mBEEF run on intermetallic PtAg3 (R-3m) finished: DOS within ~0.2 eV of EF = 0.326 states/eV per atom, avg. Fermi velocity vF = 9.997 10⁵ m/s
HSE run on NbPd8 (I4/mmm) finished: DOS within ~0.2 eV of EF = 0.410 states/eV per atom
r²SCAN run on zinc indium aluminum oxide (Zn2InAl3O8) (R-3m), neutral Zn on the Al site, calculated in a cell of 28 atoms finished: average outward relaxation of the first-neighbor shell around the defect = 0.099 Å, maximum host-atom displacement = 0.109 Å
r²SCAN run on CGe8Sn5 (Cm), In-on-Sn substitution (site 5 of 5), 1 in every 15 substituted finished: lattice parameter a = 7.163 Å, cell length b = 4.134 Å, lattice parameter c = 23.96 Å, mean dopant–neighbour distance over the 4 closest atoms = 2.588 Å, change in average atomic volume = -0.203 %